{"formula": "Y8C4Bi", "sg": "C2/m", "xc": "DFT-r2SCAN", "on-site magnetic moment m_Bi [μ_B]": -0.08}
{"formula": "monoclinic Al5 Fe2 Zr4", "sg": "P2/m", "xc": "DFT-r2SCAN", "on-site magnetic moment m_Fe [μ_B]": 2.07}
{"formula": "LaTi2Sn", "sg": "Cmcm", "xc": "DFT-r2SCAN", "on-site magnetic moment m_La [μ_B]": 0.24}
{"formula": "Ti2V4Fe3C3", "sg": "C2/c", "xc": "DFT-r2SCAN", "on-site magnetic moment m_Ti [μ_B]": -0.15}
{"formula": "tetragonal Co1 Ni2 Sc3", "sg": "P4/mmm", "xc": "DFT-r2SCAN", "on-site magnetic moment m_Co [μ_B]": 1.32, "on-site magnetic moment m_Ni [μ_B]": 0.22}
{"formula": "orthorhombic Ag1 Np1 S4 Ti1", "sg": "Imma", "xc": "DFT-r2SCAN", "on-site magnetic moment m_Np [μ_B]": 3.34, "on-site magnetic moment m_Ti [μ_B]": 0.35}
{"formula": "L21 TiMnRh2", "xc": "DFT-r2SCAN", "on-site magnetic moment m_Mn [μ_B]": 3.99, "on-site magnetic moment m_Rh [μ_B]": 0.46}
{"formula": "Gd3Fe4AmO12", "sg": "Pm", "xc": "r²SCAN+U", "on-site magnetic moment m_Am [μ_B]": -5.36}